{"compound": "amorphous In-Ga-Zn-O (In:Ga:Zn = 5:1:6)", "system": "Zn atom (bonded to 4 O; 2.09 Å from the defect) at an O vacancy (charge +2; the missing O was bonded to 4 Zn; nearest metals Zn at 2.0 Å, Zn at 2.1 Å, Zn at 2.1 Å, Zn at 2.3 Å and Ga at 3.3 Å)", "method": "HSE06 on r2SCAN geometries", "remark": "such values missed their lab check; a learned potential made the glass", "zinc-67 quadrupolar coupling C_Q [MHz]": 27.8}
{"compound": "amorphous In-Zn oxide (In:Zn = 5:1)", "system": "O atom (bonded to 4 In at 2.11 to 2.46 Å), defect-free, quenched sample 3", "method": "r2SCAN with semicore states", "remark": "such values missed their lab check; a learned potential made the glass", "¹⁷O quadrupole coupling constant (C_Q) [MHz]": 3.41}
{"compound": "wurtzite AlN", "space_group": "P63mc", "system": "Zn on Al's site next to interstitial H, net spin 0 μB at charge 0 and 1 μB at charge -1, in a metastable form at charge 0", "method": "DD-r2SCAN", "remark": "one charge is never the lowest (negative U); one vibration describes it poorly; from an extrapolated curve; such values missed their lab check", "dimensionless Huang–Rhys coupling constant S for the defect relaxing in charge state -1 from its charge 0 geometry": 89}
{"compound": "[Zn(C3H4N2)2(OH)(H2O)]+ in water", "system": "distorted tetrahedral, singlet, ligand bound by 2 ring N, protonated at ring N ×2; ligand, in any protonation state: imidazole", "method": "B3LYP-D4/C-PCM with no outer waters", "O-H bond distance (most positive H) [angstrom]": 0.972, "ZPVE [kJ/mol]": 480.5, "number of atoms coordinated to Zn": 4}
{"compound": "V_O defect in the interface region of a-HfO2 on a-Al2O3", "system": "1.9 Å into the amorphous Al2O3 from interface 1", "method": "HISS", "remark": "one site in one model; a metastable level in HSE06; the same calculation in HSE06 missed its lab check", "(+1/0) charge transition level above the VBM of amorphous HfO2 [eV]": 4.14}
{"compound": "gaseous AuMe3", "system": "name: trimethylgold", "method": "G0W0@ωB97X-D3(BJ)//ωB97X-D3(BJ)", "remark": "not checked against measurements", "binding energy of occupied level 1, counted from the highest, with levels of like energy grouped [eV]": 8.6, "binding energy of occupied level 2, counted from the highest, with levels of like energy grouped [eV]": 10.7, "binding energy of occupied level 3, counted from the highest, with levels of like energy grouped [eV]": 11.0, "binding energy of occupied level 4, counted from the highest, with levels of like energy grouped [eV]": 11.3, "binding energy of occupied level 5, counted from the highest, with levels of like energy grouped [eV]": 11.8, "binding energy of occupied level 6, counted from the highest, with levels of like energy grouped [eV]": 13.2}
{"compound": "monoclinic hafnia", "space_group": "P2_1/c, no. 14", "system": "pair made of titanium replacing hafnium and yttrium replacing hafnium, charge 0, spin 1/2, about C1 symmetry, nucleus: Ti with 6 O at 1.84 to 2.15 Å, part of the defect, 2.79 Å from the atom with the most spin", "method": "DD-PBE0 on HSE06 geometries", "remark": "a lower, rearranged state exists", "Voronoi spin population of the atom [electrons]": -0.022}
{"compound": "3C-SiC (F-43m) with Mg on 6.25% of the Si sites (3.0×10²¹ cm⁻³)", "system": "periodic array of neutral dopants, at the undoped r2SCAN lattice, no spin-orbit coupling", "method": "TASK on r2SCAN geometries", "remark": "not checked against measurements; its carriers are neither clearly free nor bound", "CBM shift upon doping, with host-core alignment [eV]": 0.216, "spectral weight PKm(k) of the conduction band edge state [%]": 96, "Mg character of the CBM [%]": 1.5, "minority-spin CBM minus majority-spin CBM [eV]": 0.009}
{"compound": "vanadium interstitial in amorphous Ta50N32O18", "system": "relaxed from the largest voids, mean over sites", "method": "DFT (r2SCAN)", "remark": "not checked against measurements; a learned potential made the glass; an estimate, as the glass settled further at some sites", "dissolution energy relative to bulk V [eV]": -0.08}
{"compound": "N_O point defect close to the interface of amorphous HfO2 on amorphous InGaZn4O7", "system": "0.8 Å into the amorphous InGaZn4O7 from interface 2, at a site bonded to 1 Hf + 1 In + 2 Zn", "method": "hybrid DFT (HSE06)", "remark": "one site in one model", "net spin moment of the cell at charge +5 [Bohr magnetons]": 0.00, "shortest bond length of the N atom, to O, charge state +5 [angstrom]": 1.230, "IAO partial charge on N (charge state +5) [e]": 0.28}
{"compound": "elementary step SiCl2F* → SiCl2* + F* on the Si-terminated ZrSi2(021) surface, axes c < a < b", "method": "RPBE//rev-vdW-DF2", "remark": "not checked against measurements", "energy change of the surface reaction, each species adsorbed on its own [eV]": -0.11}
{"compound": "conversion of adsorbed Ir(acac)3 into adsorbed Ir(acac)2 plus adsorbed acac on Ir(111) covered beforehand with 3.7 CH3 per nm²", "system": "1.61 nm² cell, acac: acetylacetonate", "method": "harmonic transition-state theory on RPBE//rev-vdW-DF2", "remark": "any barrier to entering the layer is left out; DFT didn't follow the whole path; may be too fast, as any rise to the separated fragments isn't counted", "log10 of the reactive uptake coefficient at 300 °C, excluding site blocking by the layer": -53.4}
{"compound": "densified glassy SiO2", "system": "reaction Si-O + HCl → Si-Cl + H-O of one molecule with one Si-O bond, at one 1.62 Å bond picked as typical, with the attacked Si bonded to 4 O, and the leaving O to 2 Si at an angle of 139° to the bond", "method": "r2SCAN on r2SCAN+rVV10 geometries", "remark": "not checked against measurements; the glass is a bond-switching model", "pre-reaction complex (PRC) formation energy from the free gas molecule and the empty glass host [eV]": 1.05}
{"compound": "CO on the fully Ge–H terminated Ge(111) surface", "system": "coverage 0.80 per nm², intact", "method": "HSE06-D3//r2SCAN+rVV10", "remark": "not checked against measurements", "adsorbate binding energy Eb (more negative = stronger binding) [eV]": -0.12}
{"compound": "polar orthorhombic (Pca21) HfO2 with Sc on 6.25% of the cation sites and V on 6.25% of the cation sites", "system": "stress-free, one quasi-random Hf28Sc2V2O64 cell", "method": "r2SCAN+rVV10", "average AIM (Bader) charge of Sc [e]": 2.14, "average AIM (Bader) charge of Hf [e]": 2.73, "average AIM (Bader) charge of V [e]": 2.37, "average AIM (Bader) charge of O [e]": -1.33}
{"compound": "amorphous In-Ga-Zn oxide (In:Ga:Zn = 2:1:3)", "system": "Zn atom (bonded to 4 O; 3.77 Å from the defect) at an O vacancy (charge +2; the missing O was bonded to 2 In and 2 Zn; nearest metals In at 2.3 Å, In at 2.6 Å, Zn at 2.7 Å, Zn at 3.0 Å and Zn at 3.1 Å)", "method": "DFT (r2SCAN)", "remark": "such values missed their lab check; a learned potential made the glass", "zinc-67 quadrupolar coupling C_Q [MHz]": -14.8, "asymmetry parameter η of the electric field gradient tensor": 0.44}